First-principles data

Q: What does r2SCAN give for orthorhombic Cu2O7Sr2Y2 in Ima2?
A: The formation energy is -2.61 eV/atom.

Task: estimate the r2SCAN result for tetragonal HfRh2Y in P4/mmm.
Answer: resistivity times mean free path along worst axis 14.1 ×10⁻¹⁶ Ω m²

Q: What does r2SCAN shifted to the HSE06 gap give for rhombohedral CrRbS2 in R-3m?
A: The refractive index at 589 nm (across c) is 2.77 and the refractive index at 589 nm (along c) is 2.45.

Task: estimate the r2SCAN+rVV10 result for Mg2I3Br in C2/m.
Answer: field gradient Vzz (Br) -6.54 ×10²¹ V/m², field gradient's asymmetry (Br) 0.49, quadrupole coupling size (Br) 48.8 MHz and highest NQR line (Br) 25.3 MHz

Task: estimate the r2SCAN result for triclinic K2ZnCr4O14·2H2O in P-1.
Answer: electrons per atom (filled shells, O 2p) 4.7, band centre from the valence band top (filled shells, O 2p) -2.19 eV, electrons per atom (filled shells, H 1s) 0.3 and band centre from the valence band top (filled shells, H 1s) -6.58 eV

Task: estimate the r2SCAN result for tetragonal AlPd2Pt in I4/mcm.
Answer: absorption of a small sphere in water (400 to 700 nm) 14 μm²/μm³ and absorption of a small sphere in water (700 to 1350 nm) 4.9 μm²/μm³

Q: What does r2SCAN shifted to the HSE06 gap give for trigonal As2O8ScTl3 in P-3m1?
A: The onset of direct absorption at 1 per μm is 4.34 eV, the computed onset above band gap is 0.04 eV, the onset of direct absorption at 10 per μm is 4.66 eV, the direct absorption at 589 nm is 0.00 per μm and the efficiency of an ideal solar cell 0.5 μm thick by direct absorption is 0.0 %.

Task: estimate the r2SCAN shifted to the HSE06 gap result for monoclinic C6CoK3N6 in P2_1/c.
Answer: refractive index at long wavelengths 1.59, electronic permittivity 2.54, refractive index at 589 nm 1.61, birefringence at long wavelengths 0.013, birefringence at 589 nm 0.013 and Abbe number 51

Q: What does r2SCAN+rVV10 give for Ca5YTe6 in C2/m?
A: The mean Bader basin volume (Ca) is 14.7 Å³, the mean Bader basin volume (Y) is 17.2 Å³ and the mean Bader basin volume (Te) is 47.2 Å³.

Q: What does r2SCAN give for tetragonal NbNi4Ti5 in P4/mmm?
A: The plasma frequency is 3.74 eV, the rms Fermi velocity is 2.97 ×10⁵ m/s, the resistivity times mean free path is 11.3 ×10⁻¹⁶ Ω m², the lowest plasma frequency is 2.40 eV, the highest plasma frequency is 4.25 eV and the resistivity times mean free path along best axis is 8.84 ×10⁻¹⁶ Ω m².

Q: What does r2SCAN give for cubic Ge3P4 in P-43m?
A: The distance to the next valence band is 0.00 eV.

Q: What does r2SCAN give for tetragonal Ir5Ti4W in P4/mmm?
A: The plasma frequency is 5.38 eV, the rms Fermi velocity is 4.56 ×10⁵ m/s, the resistivity times mean free path is 8.73 ×10⁻¹⁶ Ω m², the lowest plasma frequency is 4.93 eV, the highest plasma frequency is 5.59 eV and the resistivity times mean free path along best axis is 7.73 ×10⁻¹⁶ Ω m².

Q: What does r2SCAN give for NbPt3Zn2 in P4/mmm?
A: The unscreened plasma energy of free electrons is 5.82 eV, the lowest plasmon is 19.20 eV, the plasmonic quality −ε1/ε2 at 633 nm is 0.25, the sunlight absorbed by an opaque piece is 37 %, the daylight through a 10 nm film is 21 % and the width of hyperbolic range is 0.00 eV.

Q: What does HSE06 give for RbNiRuCl6 in P312?
A: The computed least direct gap is 2.12 eV.

Task: estimate the HSE06 result for monoclinic Mg2Rb3S6U in C2/m.
Answer: computed least direct gap 2.94 eV

Task: estimate the r2SCAN result for monoclinic SrGeO3 (strontium germanate) in P2_1/c.
Answer: formation energy -2.43 eV/atom